Computed values

| formula | symmetry | case | theory | remark | log₁₀[D(100 °C)/(m² s⁻¹)] | log₁₀[D(400 °C)/(m² s⁻¹)] | log₁₀[D(800 °C)/(m² s⁻¹)] | diffusion E_a (local Arrhenius slope, 400 °C) [eV] | log10 D_0 (D_0 in m²/s, T = 400 °C) |
|---|---|---|---|---|---|---|---|---|---|
| TiAl | P4/mmm | He migration by the interstitial mechanism, in the fastest direction, along [001] | r²SCAN + harmonic transition-state theory | not checked against measurements; run without spin, though r2SCAN would give the crystal moments; most of the impurity would be trapped at vacancies, so a measured diffusivity would be lower | -9.7 | -8.2 | -7.5 | 0.24 | -6.4 |
| WSi2 | I4/mmm | He migration by the interstitial mechanism, in the slowest direction, along [001] | PBEsol + harmonic transition-state theory on rescaled r²SCAN geometries and vibrations | not checked against measurements; most of the impurity would be trapped at vacancies, so a measured diffusivity would be lower | -24.6 | -16.0 | -12.0 | 1.43 | -5.3 |
| tetragonal IrO2 | P42/mnm | interstitial boron diffusion, in the fastest direction, along [001] | RPBE + harmonic transition-state theory on rescaled r²SCAN geometries and vibrations | not checked against measurements; most of the impurity would be trapped at vacancies, so a measured diffusivity would be lower | -24.9 | -16.5 | -12.6 | 1.40 | -6.0 |
| orthorhombic Si2Ti | Cmcm | interstitial iodine diffusion, at rest I takes a site of Si and pushes that atom out, in the slowest direction, along [010] | r²SCAN + harmonic transition-state theory | not checked against measurements; the lowest interstitial has a host atom off its site, which may take a high barrier to reach; the small cell strains the interstitial, raising its energy; the small cell strains the saddle, raising its energy; a lower path may have been missed; most of the impurity would be trapped at vacancies, so a measured diffusivity would be lower; reaching this path from the most stable site may cost more | -51.2 | -31.2 | -21.9 | 3.32 | -6.4 |